a shorted capacitor of wurtzite ZnO (0001) between Pd(111) electrodes, 8 cation planes thick, fcc Pd strained to fit the film, abrupt single-domain model, at the interface that the polarization points away from / r2SCAN+rVV10 (remark: not checked against measurements) / density of atomic contacts across the interface between film-side O and electrode-side Pd: 11.1 per nm² / d_min(O_film–Pd_electrode): 2.17 Å / avg. contact length, film O to electrode Pd: 2.18 Å / density of atomic contacts across the interface between film-side Zn and electrode-side Pd: 22.2 per nm² / d_min(Zn_film–Pd_electrode): 2.69 Å / avg. contact length, film Zn to electrode Pd: 3.05 Å
ferroelectric o-phase (Pca21) ZrO2 (001) layer between two grounded Pd (111) contacts, 8 cation planes thick, fcc Pd strained to fit the film, abrupt single-domain model, polarization counted from cubic fluorite, at the interface that the polarization points toward / r2SCAN+rVV10 (remark: not checked against measurements; the electrode is strained by up to 5.9%) / density of atomic contacts across the interface between film-side O and electrode-side Pd: 7.5 per nm² / d_min(O_film–Pd_electrode): 2.22 Å / avg. contact length, film O to electrode Pd: 2.24 Å / density of atomic contacts across the interface between film-side Zr and electrode-side Pd: 30.0 per nm² / d_min(Zr_film–Pd_electrode): 2.79 Å / avg. contact length, film Zr to electrode Pd: 3.07 Å